* beta-lithium antimonide: DFT (r2SCAN) a 6.532 Å, calculated density 3.399 g/cm3, mean NN distance 2.828 Å [expt.: a = 6.56 Å (β, cubic), density 3.29 g/cm³ (β)]